Calculated properties

1. Ba2Pd4SnSb3 (space group P-4m2, #115): r2SCAN bandwidth of hyperbolic dispersion 0.00 eV, average interband ε₂ between 800 and 2500 nm 27